Ru on the Si site in trigonal TaSi2 (#151) (1-in-18 replacement) was studied in HSE06, where its density of states within about 0.4 eV of the Fermi level equals 0.303 states/eV per atom.
Within vdW-DF3-opt2, orthorhombic SrMg5In6 (#65) is found to have a density of states within about 0.4 eV of the Fermi level of 0.416 states/eV per atom.
Within HSE03, a neutral B interstitial in Hf2AgCu (P4mm) (32-atom cell) is found to have a density of states within about 0.4 eV of the Fermi level of 0.391 states/eV per atom.
Within r2SCAN+SOC, Ga on the In site in cubic Pt7In (#225) (1-in-8 replacement) is found to have a density of states within about 0.4 eV of the Fermi level of 0.990 states/eV per atom.
Within LAK, tetragonal CaRu2As2 (#139) is found to have a density of states within about 0.4 eV of the Fermi level of 0.309 states/eV per atom.
In substituting for Al in PuCoAl (P-62m) (16.7% In) was studied in PBEsol (remark: doubtful), where its density of states within about 0.4 eV of the Fermi level equals 2.147 states/eV per atom, its spin polarisation near the Fermi level equals 66.59 %, its net spin moment of the cell equals 27.09 μB and its largest spin moment on one atom equals 4.463 μB.
Within rSCAN, F substituting for N (site 1 of 2) in Ti4CN3 (Cmmm) (16.7% F) is found to have a density of states within about 0.4 eV of the Fermi level of 0.330 states/eV per atom.
A neutral Ag-on-Cu antisite defect in tetragonal LaAgCuGe2 (#119) (cell size N_atoms = 25) was studied in LDA, where its density of states within about 0.4 eV of the Fermi level equals 0.267 states/eV per atom.
A neutral Hf vacancy (site 3 of 3) in Hf5Ga2N3 (R-3m) (40-atom cell) was studied in PBEsol, where its density of states within about 0.4 eV of the Fermi level equals 0.340 states/eV per atom.
Within PBEsol, Re substituting for Mn in MnGaGe (P4/nmm) (1 in 8) is found to have a density of states within about 0.4 eV of the Fermi level of 0.548 states/eV per atom, a spin polarisation near the Fermi level of -38.04 %, a net spin moment of the cell of 12.85 μB and a largest spin moment on one atom of 2.100 μB.
Cm3CdO4 (Pm-3m) was studied in PBEsol (remark: not the ground state; doubtful), where its density of states within about 0.4 eV of the Fermi level equals 0.809 states/eV per atom and its spin polarisation near the Fermi level equals -67.69 %.
Within HSE06, Ni on the Cr site in orthorhombic CrPt5 (#38) (1-in-6 replacement) is found to have a density of states within about 0.4 eV of the Fermi level of 0.738 states/eV per atom, a spin polarisation near the Fermi level of -26.01 %, a net spin moment of the cell of 5.431 μB and a largest spin moment on one atom of 3.417 μB.
Within BEEF-vdW, Al on the Co site in cubic CoPt3 (#221) (1-in-8 replacement) is found to have a density of states within about 0.4 eV of the Fermi level of 1.193 states/eV per atom, a spin polarisation near the Fermi level of -40.08 %, a net spin moment of the cell of 19.43 μB and a largest spin moment on one atom of 1.932 μB.
The neutral In self-interstitial in tetragonal Mg9In2Sn (#123) (cell size N_atoms = 24) was studied in HISS, where its density of states within about 0.4 eV of the Fermi level equals 0.325 states/eV per atom.
Within HISS, a neutral Pt vacancy (next to 8 Mg and 4 Pt) in Mg2ZrPt3 (P4/mmm) (24-atom cell) is found to have a density of states within about 0.4 eV of the Fermi level of 0.379 states/eV per atom.
The neutral Ni self-interstitial in cubic Ni (#225) (cell size N_atoms = 27) was studied in PBEsol, where its density of states within about 0.4 eV of the Fermi level equals 1.514 states/eV per atom, its spin polarisation near the Fermi level equals -56.02 %, its net spin moment of the cell equals 16.1 μB and its largest spin moment on one atom equals 0.651 μB.
A neutral vacancy on the Au sublattice (next to 4 Ag and 8 Au) in orthorhombic Au3Ag (#65) (cell size N_atoms = 32) was studied in r2SCAN+SOC, where its density of states within about 0.4 eV of the Fermi level equals 0.272 states/eV per atom.
Within WC, ZrPtZn (P-62m) is found to have a density of states within about 0.4 eV of the Fermi level of 0.648 states/eV per atom.
The neutral Hf self-interstitial in monoclinic Ba2LaHfO6 (#12) (cell size N_atoms = 30) was studied in AM05 (remark: doubtful: the average over energy may be far from the value at the Fermi level itself, and can even change the other way), where its density of states within about 0.4 eV of the Fermi level equals 0.091 states/eV per atom.
Within MGGAC, a neutral Al vacancy (site 3 of 8) in TiMo2Al8 (Cm) (33-atom cell) is found to have a density of states within about 0.4 eV of the Fermi level of 0.377 states/eV per atom.
Within r2SCAN, Fe on the Au site (4-fold site) in rhombohedral Ni3Au3Te8 (#166) (1-in-6 replacement) (remark: doubtful) is found to have a density of states within about 0.4 eV of the Fermi level of 0.568 states/eV per atom, a spin polarisation near the Fermi level of 11.22 %, a net spin moment of the cell of 0.509 μB and a largest spin moment on one atom of 3.130 μB.
orthorhombic Ca2Rh4InSb3 (#21) was studied in HSE12s, where its density of states within about 0.4 eV of the Fermi level equals 0.448 states/eV per atom.
Within PBEsol, a neutral Y-on-Ag antisite defect (6-fold site) in cubic YAg5 (#216) (cell size N_atoms = 24) is found to have a density of states within about 0.4 eV of the Fermi level of 0.436 states/eV per atom.
Within HSE06, orthorhombic ordered Hf0.75Zr0.25Ru (#47) is found to have a density of states within about 0.4 eV of the Fermi level of 0.160 states/eV per atom.